First-principles data

formula	case	theory	remark	core-level Zn 2p binding-energy shift (relative to its element's mean in the defect-free film) [eV]
InGaZnO₄ (amorphous, low density, 5.53 g/cm³)	Zn atom (neighbours O at 1.93, 1.95 and 1.98 Å; H at 1.70 Å; nearest metal Ga at 3.07 Å; 1.7 Å from the defect) at an O vacancy holding two H (charge 0; as two H on metals; the missing O was bonded to 2 In and 1 Zn; nearest metals In at 2.0 Å, Zn at 2.1 Å, In at 2.1 Å, Zn at 3.6 Å and Zn at 3.6 Å)	r2SCAN ΔSCF	not checked against measurements; a learned potential made the glass	0.06